Computed values

crystal & symmetry & system & functional & remark & result \\
\hline
reaction Co(tmeda)Cl2* → Co(CH3N(CH2)CH2CH2N(CH3)CH3)Cl2* + H* on Co/Si-terminated CoSi(100) precovered with 5.1 CH3 per nm² & - & 1.56 nm² cell, tmeda: tetramethylethylenediamine & harmonic transition-state theory on RPBE//rev-vdW-DF2 & the barrier may be too low, as DFT didn't follow the whole path; may be too fast, as any rise to the separated fragments isn't counted & log10(reaction probability per collision from the gas) at 300 °C, site blocking by the layer ignored -23.6 \\
Al-substituted ZnSe (F-43m, 1.56% Al occupancy on the Zn site, 3.4×10²⁰ cm⁻³) & - & periodically repeated neutral dopants, lattice constants fixed at the undoped r2SCAN values, no SOC & LAK on r²SCAN geometries & not checked against measurements & folding-corrected band slope dE/dk at the Fermi surface relative to the undoped band's 1; spectral weight of the unfolded band at the Fermi surface 98 %; Al contribution to the band at the Fermi level 1.6 %; fraction of the band on the replaced host atom prior to doping, at the Fermi surface 0.7 % \\
the aqueous cleavage of the Al-O bond of Al(OH)2(H2O)-OSi(OH)3 (a cluster model of a silicate of Al) by HF with H3O⁺ & - & 3 further explicit waters, etchant at 1 mol/L, its parts already together, a path on which the metal first binds the new group & ωB97M-V/SMD//B3LYP-D4 & this method missed its lab check; includes the metal's uptake of water; the metal may hold too few waters; forms with a further bridge, which can be much lower, were left out & electronic energy of the post-reaction complex with respect to the separated reactants -158.5 kJ mol⁻¹ \\
Si substituting for Mo at the coincidence interface of tetragonal MoSi2(110) with β-Si3N4(0001) & - & one antisite atom per 0.53 nm², matched at 3:1 surface cells, rotated by 29.9°, Si3N4 strained by 3.1% and 2.8% & PBEsol & not checked against measurements; an idealized interface, with no sites tried inside the Si3N4; the two sides sheared, so it depends on the coverage & minimum segregation energy over all sites, relative to a substitutional site in bulk MoSi2 (negative if bound) -3.83 eV \\
bare β-Ga2O3(010) & - & ordered monolayer of the phosphonic acid C4H11O3P (R-PO(OH)2 → RPO3H* + H*, R = butyl, H* on a surface anion) & BEEF-vdW on rev-vdW-DF2 geometries & this kind of calculation missed its lab check; at one density or more, protons moved, so the layer isn't quite the equation's product; at one density or more, includes a rearrangement of the surface & grafting density giving the lowest per-molecule energy (of 1.46, 2.91 and 4.37) 1.46 molecules/nm² \\
hydroxylated (001)-oriented monoclinic HfO2 surface with 7.6 × 10¹⁴ bridging OH/cm² & - & band of the Hf-O stretch of OH bonded to three Hf (one mode per cell) at the reacting site after the step O-H* + HfCl4 → O-HfCl3* + HCl, lateral cell size 1.1 nm² & rev-vdW-DF2 & the product may have lower forms & bond length averaged over the stretching bonds 2.166 Å \\
SiO2/4H-SiC(1-100) & - & O atom (bonded to 1 C at 1.18 Å; bonded to the added C; 2.0 Å into the amorphous SiO2 from the interface) at interstitial C (charge -1; spin moment 1 μB; 1.1 Å into the amorphous SiO2 from the interface) in a stack & PBEsol ΔSCF on HSE06 geometries & atoms' shifts narrowly missed their lab check; one small model of the interface; includes a wider rearrangement of the stack; atoms move off their sites & initial-state term of ΔEB(O 1s) relative to the same atom in the defect-free model -0.05 eV; core-hole screening contribution to the O 1s shift with respect to the same atom in the absence of the defect -0.19 eV \\
a free-standing (100) film of 6 cation layers cut from cubic (fluorite, Fm-3m) CeO2 & - & at +2% biaxial strain, bare & one-shot HSE06 on r²SCAN+rVV10 orbitals and geometries & this method missed its lab check; the k-mesh can miss a band edge & mean bulk-based ionization potential (IP) of the top and bottom surfaces 7.93 eV \\
GaCl2(H2O)-NH2 + Br2 reaction in water (Ga–N bond oxidation, cluster model of GaN) & - & 3 additional explicit water molecules, 1 M etchant, stepwise oxidation & r²SCAN-D4/SMD//B3LYP-D4 & this method missed its lab check; a lower path may exist; rough, as its top isn't a saddle; the metal has fewer neighbors than in many solids, so may react far more easily than its film; the metal may hold too few waters; ωB97M-V's barriers on metals are below measured ones & Gibbs energy of activation at 25 °C taken as the largest increase from the reactants or any preceding minimum 91.0 kJ mol⁻¹; decadic logarithm of the Eyring–Polanyi rate per bond in s⁻¹ at 25 °C with etchant at 1 mol dm⁻³ -3.1 \\
alpha-Al2O3 & R-3c & Cl_O-La_Al, lowest-energy structure taken separately for each charge & DD-r²SCAN & not checked against measurements & lowest principal value of the defect elastic dipole, q = +1, Fermi energy at the valence-band maximum (expansion positive) 38.5 eV; middle eigenvalue of the elastic dipole tensor, charge state +1, EF at the valence band maximum (positive for lattice expansion) 52.3 eV; highest principal component of the elastic dipole tensor, P_max (charge state +1, Fermi level at the valence band maximum, positive for expansion of the host) 57.7 eV \\
reaction 1/2 [ScBr3]2(g) + 5/2 SiH3N(CH3)2(g) → ScSi(s) + 5/2 CH3NCH2(g) + 3/2 SiBr2(g) + 5 H2(g) & - & - & r²SCAN+rVV10//rev-vdW-DF2 & this method missed its lab check, putting depositions too far uphill & ΔE_rxn (electronic) 7.87 eV; Gibbs free energy of reaction at 200 °C and 1 bar partial pressure of each gas 3.57 eV; Gibbs free energy of reaction at 300 °C and 1 bar partial pressure of each gas 2.82 eV; Gibbs free energy of reaction at 400 °C and 1 bar partial pressure of each gas 2.06 eV \\
bixbyite Sc2O3 & - & Al_Sc-N_O, lowest-energy structure taken separately for each charge & DD-r²SCAN & the pair may not be bound; not checked against measurements & lowest principal value of the defect elastic dipole, q = -1, Fermi energy at the valence-band maximum (expansion positive) -7.2 eV; middle eigenvalue of the elastic dipole tensor, charge state -1, EF at the valence band maximum (positive for lattice expansion) -6.8 eV; highest principal component of the elastic dipole tensor, P_max (charge state -1, Fermi level at the valence band maximum, positive for expansion of the host) -3.4 eV \\
a-Ga-Zn-O (cation ratio Ga:Zn = 1:5) & - & O atom (bonded to 1 Ga and 2 Zn; 3.60 Å from the defect) at interstitial H (charge -1; as H on metal; nearest metals Zn at 1.6 Å, Ga at 1.7 Å, Ga at 3.1 Å, Zn at 3.2 Å and Zn at 3.4 Å) & r²SCAN & such values missed their lab check; a learned potential made the glass; usually not the lowest form at this charge & C_Q(¹⁷O) 4.11 MHz; electric field gradient asymmetry parameter 0.68 \\
adlayer of Me-amd on Al/Cu-terminated θ-CuAl2(101) & - & 1.41 nm² cell, Me-amd: N,N'-dimethylacetamidinate & RPBE//rev-vdW-DF2 & not checked against measurements; the surface itself rearranges; at best metastable in rev-vdW-DF2 & average formation energy per adsorbate at a coverage of 3.6 nm⁻², relative to gas-phase CH4, NH3 and H2 5.49 eV \\
reaction Al(CH3CH(CH2)CH3)2(MeCp)* → Al(CH3CH(CH2)CH3)(MeCp)* + CH3CH(CH2)CH3* on Al-terminated D023-ZrAl3(110) & - & - & harmonic transition-state theory on rev-vdW-DF2 & this method missed its lab check on barriers & log10 k_fwd (s⁻¹) at 200 °C 12.1; log10 k_fwd (s⁻¹) at 300 °C 12.3; log10 k_fwd (s⁻¹) at 400 °C 12.3; log10 of the backward rate constant in site⁻¹ s⁻¹ at 300 °C and unit coverages 6.1; log10 of the reaction probability per gas-surface collision at 300 °C 0.0 \\
isolated Co atom adsorbed on Ru(0001) covered by two pseudomorphic Pt overlayers & - & - & transition-state theory on PBEsol with r²SCAN+rVV10's prefactor & not checked against measurements; the adatom is metastable, as it's lower once it enters or rearranges the surface; the added element's arrangement is assumed & jump rate per path along the easiest diffusion direction at 25 °C 4.4e+08 s⁻¹; jump rate per path along the easiest diffusion direction at 100 °C 2.5e+09 s⁻¹; jump rate per path along the easiest diffusion direction at 250 °C 1.8e+10 s⁻¹; jump rate per path along the easiest diffusion direction at 400 °C 5.3e+10 s⁻¹ \\